When neutral antisite Y on the Al sublattice in ordered YGa1.5Al1.5 [R-3m, No. 166] (32-atom cell) is calculated with r²SCAN, the density of states N(E) averaged over approximately EF ± 0.4 eV is 0.353 states/eV per atom.
We ran PBEsol on TiMoCu [P4/nmm, No. 129] and found that its density of states N(E) averaged over approximately EF ± 0.4 eV is 0.574 states/eV per atom.
We ran PBEsol on Cu on the Ni site in VNi2Al [Fm-3m, No. 225] (1 in 16) and found that its density of states N(E) averaged over approximately EF ± 0.4 eV is 1.029 states/eV per atom.
When Nb on the Zr site in CaY2ZrP4 [P2/m, No. 10] (1 in 4) is calculated with HSE06, the density of states N(E) averaged over approximately EF ± 0.4 eV is 0.126 states/eV per atom.
When Hg on the Ga site in D03 Fe3Ga (1 in 8) is calculated with r²SCAN+rVV10, the density of states N(E) averaged over approximately EF ± 0.4 eV is 0.745 states/eV per atom, the spin polarization near the Fermi level is -55.68 %, the net spin magnetisation per cell is 61.82 μB and the maximum atom-resolved spin moment is 2.746 μB.
We ran HISS on substitutional Co in body-centered cubic V (1 in 32) and found that its density of states N(E) averaged over approximately EF ± 0.4 eV is 1.053 states/eV per atom.
When Cr on the Cu site (site 1 of 2) in enargite-type Cu3SbS4 (1 in 12) is calculated with HSE06 (remark: doubtful: the cell isn't fully relaxed), the density of states N(E) averaged over approximately EF ± 0.4 eV is 0.114 states/eV per atom.
When Ti3RhZn2 [P4mm] is calculated with HSE06, the density of states N(E) averaged over approximately EF ± 0.4 eV is 0.431 states/eV per atom.
When Ba5Bi3O [Fmmm] is calculated with vdW-DF2, the density of states N(E) averaged over approximately EF ± 0.4 eV is 0.277 states/eV per atom.
When URh2B2C [Fmmm, No. 69] is calculated with PBEsol+SOC, the density of states N(E) averaged over approximately EF ± 0.4 eV is 0.914 states/eV per atom, the maximum atom-resolved spin moment is 1.425 μB and the largest single-atom μ_orb (magnitude) is 2.074 μB.
We ran N12-SX on In on the W site in TiW2NbSe8 [P-6m2, No. 187] (25% In) and found that its density of states N(E) averaged over approximately EF ± 0.4 eV is 0.264 states/eV per atom.
We ran PBEsol on O on the S site (6-fold site) in V3S4 [P6_3/m, No. 176] (1 in 16) and found that its density of states N(E) averaged over approximately EF ± 0.4 eV is 0.591 states/eV per atom.
When Al on the Fe site (next to 8 Co and 6 Fe) in Fe6Co5Pt [P-3m1, No. 164] (1 in 18) is calculated with HSE06, the density of states N(E) averaged over approximately EF ± 0.4 eV is 0.245 states/eV per atom, the spin polarization near the Fermi level is -18.77 %, the net spin magnetisation per cell is 87.04 μB and the maximum atom-resolved spin moment is 3.558 μB.
We ran PBEsol on Zn on the Sn site in TiRhCoSn [F-43m, No. 216] (1 in 8) (remark: not the ground state) and found that its density of states N(E) averaged over approximately EF ± 0.4 eV is 0.704 states/eV per atom, its spin polarization near the Fermi level is -3.52 %, its net spin magnetisation per cell is 12.95 μB and its maximum atom-resolved spin moment is 1.229 μB.
We ran LDA on D0c Pt3Al and found that its density of states N(E) averaged over approximately EF ± 0.4 eV is 0.515 states/eV per atom.
When TaW [P-1, No. 2] is calculated with r²SCAN, the density of states N(E) averaged over approximately EF ± 0.4 eV is 0.690 states/eV per atom.
When BaRh2Sb [R-3m, No. 166] is calculated with rev-vdW-DF2, the density of states N(E) averaged over approximately EF ± 0.4 eV is 0.615 states/eV per atom.
We ran SOGGA on Pt on the Ni site in Ni3Si [Pm-3m, No. 221] (1 in 24) and found that its density of states N(E) averaged over approximately EF ± 0.4 eV is 0.631 states/eV per atom.
We ran r²SCAN+D3(BJ)-ATM on a neutral Ru vacancy (site 4 of 4) in Nb3Ru7Ir2 [P-4m2] (48-atom cell) and found that its density of states N(E) averaged over approximately EF ± 0.4 eV is 0.929 states/eV per atom.
We ran r²SCAN+SOC on the neutral Al vacancy (site 2 of 5) in Pt3NiCuAl7 [Amm2, No. 38] (24-atom cell) and found that its density of states N(E) averaged over approximately EF ± 0.4 eV is 0.416 states/eV per atom.
We ran r²SCAN on a neutral Hf vacancy in Hf2Zr2C3O [R-3m] (32-atom cell) and found that its density of states N(E) averaged over approximately EF ± 0.4 eV is 0.165 states/eV per atom.
When IrPt5Pd4Si5 [C2, No. 5] (far pair) is calculated with HSEsol, the density of states N(E) averaged over approximately EF ± 0.4 eV is 0.249 states/eV per atom.
We ran BLYP on Pt on the Ir site in FeIr3 [Pm-3m, No. 221] (16.7% Pt) (remark: doubtful) and found that its density of states N(E) averaged over approximately EF ± 0.4 eV is 1.079 states/eV per atom and its maximum atom-resolved spin moment is 2.792 μB.
We ran LDA on Pb substituting for As (3-fold site) in MoNiAs [P-62m] (1 in 9) and found that its density of states N(E) averaged over approximately EF ± 0.4 eV is 0.752 states/eV per atom.
We ran PBEsol on Nb6PdGa [Pm-3, No. 200] and found that its density of states N(E) averaged over approximately EF ± 0.4 eV is 1.203 states/eV per atom.
When Hf2ZrRhAu2Al3 [Amm2] is calculated with HSE06, the density of states N(E) averaged over approximately EF ± 0.4 eV is 0.384 states/eV per atom.
We ran r²SCAN on Ag14GaGe [Amm2] and found that its density of states N(E) averaged over approximately EF ± 0.4 eV is 0.275 states/eV per atom.
We ran PBEsol on V3PtS7Te [R3m, No. 160] and found that its density of states N(E) averaged over approximately EF ± 0.4 eV is 0.613 states/eV per atom, its spin polarization near the Fermi level is 4.61 % and its maximum atom-resolved spin moment is 0.742 μB.
When Nb4AlC2P [P-6m2, No. 187] is calculated with HSE06, the density of states N(E) averaged over approximately EF ± 0.4 eV is 0.316 states/eV per atom.
When La2Ir3NiP4 [P-4m2] is calculated with r²SCAN+SOC, the density of states N(E) averaged over approximately EF ± 0.4 eV is 0.524 states/eV per atom.
When Sn3Ge13 [Cm] is calculated with SG4, the density of states N(E) averaged over approximately EF ± 0.4 eV is 0.129 states/eV per atom.
We ran PBEsol on NbAu [Cmme, No. 67] and found that its density of states N(E) averaged over approximately EF ± 0.4 eV is 0.614 states/eV per atom.